First-principles data

DFT-LDA run on CoCu3Al in I4mm, (110) surface, 7.5 Å film finished: electron work function = 4.83 eV
GGA-PBEsol run on CsKNiC₄N₄ in C2/c, neutral vacant K site, cell size N_atoms = 44 finished: calculated widest band gap in the vicinity of the Fermi level = 3.374 eV, calculated E_LUMO − E_HOMO = 0.000 eV
vdW-DF-cx run on Y₂Ir₃Ga in R-3m, Zn dopant on a Ga site, site fraction 1/4 (remark: doubtful: it includes the strain energy of another functional's geometry) finished: substitution energy = 0.71 eV
r2SCAN+rVV10 run on Ag2CrO2 in P-3m1 finished: average DOS within approximately ±0.4 eV of the Fermi level = 0.352 states/eV per atom, degree of spin polarisation around EF = 84.87 %, largest atomic spin magnetic moment = 2.440 μB
r2SCAN+D3(BJ) run on Mg₅InGa₂ in C222 (remark: doubtful: it includes the strain energy of another functional's geometry) finished: formation energy referenced to the I4/mmm phases of In₃Ga and Mg₃Ga = -30.49 meV/atom
GGA-PBEsol run on Hf4CN in Cmmm, (010) surface, 7.5 Å film finished: surface energy γ = 2.35 J/m²
PET-OMat-S (machine-learned potential) run on TaPt₆Ga in P4/mmm, neutral Ta on the Ga site, 32-atom cell, μi = μi(pure element) finished: defect formation energy = -0.20 eV
GGA-PBEsol run on Co₂PtSi₂ in P4/mbm, (100) surface plane, thickness t = 6.6 Å finished: surface energy γ = 2.24 J/m²